Simulation summary

Within rMS-RPBEl, a neutral B interstitial in CaPd2Zn2 in I4/mmm (30-atom cell, from the pure elements) (remark: doubtful: it includes the strain energy of another functional's geometry) is found to have an E_f of 1.01 eV.
Within MACE-MPA-0 (machine-learned potential), a neutral Sr-on-Sb antisite in SrAu4Sb in F-43m (24-atom cell, from the pure elements) is found to have an E_f of -1.35 eV.
Within hybrid DFT (HSE06), neutral La on the Pd site in La2Pd6BSn in C2/m (30-atom cell, μi = μi(pure element)) (remark: doubtful: it includes the strain energy of another functional's geometry) is found to have an E_f of 0.55 eV.
A neutral Cu interstitial in Ag7Cu2 in R-3 (36-atom cell, Cu-rich) was studied in DFT (r2SCAN), where its E_f equals 1.35 eV.
Within hybrid DFT (HSE06), neutral Al on the Cu site (site 1 of 2) in Cu3AlS4 in I-42m (40-atom cell, μi = μi(pure element)) (remark: doubtful: it includes the strain energy of another functional's geometry) is found to have an E_f of -3.49 eV.
Within WC, a neutral B-on-P antisite in LaCo2BP in I4mm (25-atom cell, from the pure elements) (remark: doubtful: it includes the strain energy of another functional's geometry) is found to have an E_f of 1.64 eV.
A neutral Te interstitial in Hf2TaSe3Te3 in P3m1 (36-atom cell, from the pure elements) was studied in rVV10 (remark: doubtful: a reported test of magnetic order or of stability may not show what is said of it), where its E_f equals 1.83 eV.
Neutral Mg on the Pb site (site 1 of 2) in MgPb4Se5 in C2/m (30-atom cell, μi = μi(pure element)) was studied in DFT (LDA), where its E_f equals -1.23 eV.
Within rVV10, a neutral H interstitial in ZnSb2Te in R3m (28-atom cell, from the pure elements) is found to have an E_f of 1.16 eV.
Within optB88-vdW, a neutral O vacancy (site 3 of 3) in La6CO5 in C2/m (36-atom cell, μi = μi(pure element)) (remark: doubtful: it includes the strain energy of another functional's geometry) is found to have an E_f of 7.12 eV.
Within TM, neutral Mn on the Pt site (site 1 of 4) in La2MnPt9 in P4/mmm (24-atom cell, μi = μi(pure element)) (remark: doubtful: it includes the strain energy of another functional's geometry) is found to have an E_f of -0.46 eV.
Within hybrid DFT (HSE06), a neutral H interstitial in ScTl2BiS4 in P2/m (32-atom cell, from the pure elements) (remark: doubtful: it includes the strain energy of another functional's geometry) is found to have an E_f of 1.65 eV.
Within hybrid DFT (HSE06), neutral interstitial Ge in Sc7Ge2Te2 in Imm2 (33-atom cell, μi = μi(pure element)) (remark: doubtful: it includes the strain energy of another functional's geometry) is found to have an E_f of -0.24 eV.
Within TM, a neutral Br vacancy in CsO4Br in I4_1/amd (24-atom cell, μi = μi(pure element)) is found to have an E_f of 0.59 eV.
Neutral Li at an interstitial site in Ge11Si in P31m (72-atom supercell, Ge-rich conditions) was studied in MS0 (remark: doubtful: it includes the strain energy of another functional's geometry), where its E_f equals 0.28 eV.
Within DFT-PBEsol, a neutral Mo vacancy in TaW2Mo in Fm-3m (32-atom cell, μi = μi(pure element)) is found to have an E_f of 5.11 eV.